At the DFT (r2SCAN) level, BaAg3Si in I4mm shows a formation energy of -0.22 eV/atom.
According to DFT (r2SCAN), Nb2V4Co3C3 in C2/c has a formation energy of -0.39 eV/atom.
At the r2SCAN+rVV10 level, Rb2NdSmS4 in P2/m shows a formation energy of -2.14 eV/atom.
At the DFT (r2SCAN) level, Lu4PuN5 in I4/mmm shows a formation energy of -1.95 eV/atom.